Simulation summary

Task: estimate the r²SCAN+SOC result for electrons in GaSbS$_3$ (#62).
Answer: highest power factor normalised by the relaxation time at 600 K with a Seebeck coefficient of magnitude no less than 100 microvolts per K 11 ×10¹⁰ W/(m K² s)

Task: estimate the r²SCAN result for the 193Ir Mössbauer spectrum of La2Ir2In (P4/mbm).
Answer: Mössbauer quadrupole splitting of iridium 3.05 mm/s, V$_{zz}$(Ir) 19.0 ×10²¹ V/m² and Ir quadrupolar asymmetry parameter η$_Q$ 0.51

Q: What does r²SCAN give for Cu2AuIn (Pmmn)?
A: The abs(C$_Q$) for Au is 24.9 MHz and the max. NQR freq. (Au) is 13.0 MHz.

Task: estimate the r²SCAN result for MnPt2Zn (P4/mmm).
Answer: V$_{zz}$(Pt) 16.5 ×10²¹ V/m² and Pt quadrupolar asymmetry parameter η$_Q$ 0.61

Q: What does r²SCAN+SOC give for BaFe$_2$Al$_9$ (#191)?
A: The orbital magnetic moment of iron with spins along c is 0.024 μ_B and the orbital moment μ$_L$ of Fe for spins parallel to the a axis is 0.034 μ_B.

Task: estimate the r²SCAN result for PtGa (#194).
Answer: V$_{zz}$(Pt) -38.3 ×10²¹ V/m² and Pt quadrupolar asymmetry parameter η$_Q$ 0.00

Task: estimate the r²SCAN result for Pm$_2$UO$_6$ (#71) (remark: 4f levels left out).
Answer: formation energy per atom including spin-orbit coupling -3.690 eV per atom

Q: What does r²SCAN give for LaFe$_2$Al$_2$B (#123)?
A: The T$_{CW}$ is -67 K.

Task: estimate the r²SCAN result for PdPtZn$_2$ (#123).
Answer: V$_{zz}$(Pt) 15.2 ×10²¹ V/m² and Pt quadrupolar asymmetry parameter η$_Q$ 0.00

Task: estimate the r²SCAN with HSE06 band edges result for indium on the barium site in double perovskite barium indium niobate (in the growth that favours it most).
Answer: formation energy (charge +1, Fermi level at VBM) -0.52 eV

Q: What does r²SCAN with HSE06 band edges give for a native lutetium interstitial in strontium lutetium oxide (#62) (in the growth that favours it most)?
A: The formation energy with the Fermi level at midgap is 2.30 eV.

Task: estimate the r²SCAN+rVV10 with HSE06 band edges result for CrB-type TaB(010) deposited on sillenite Bi$_{12}$GeO$_{20}$(100) (remark: this method failed a lab check: a barrier's change between two metals on one substrate).
Answer: barrier height Φ$_{Bn}$ 0.41 eV

Task: estimate the r²SCAN result for the 193Ir Mössbauer spectrum of Sc$_2$MgIr$_2$ (#71).
Answer: Mössbauer quadrupole splitting of iridium -5.72 mm/s, V$_{zz}$(Ir) -36.1 ×10²¹ V/m² and Ir quadrupolar asymmetry parameter η$_Q$ 0.41

Q: What does r²SCAN+U shifted to the HSE06 gap give for Li$_4$MnFeO$_6$ (#5)?
A: The absorption coefficient at 589 nm from direct transitions is 11 per μm.

Q: What does r²SCAN give for Ca$_2$IrAl$_3$ (#166)?
A: The V$_{zz}$(Ir) is -0.92 ×10²¹ V/m² and the Ir quadrupolar asymmetry parameter η$_Q$ is 0.00.

Q: What does r²SCAN give for Fe$_5$B$_3$ (#140)?
A: The hyperbolic spectral bandwidth Δ(ħω) is 0.00 eV.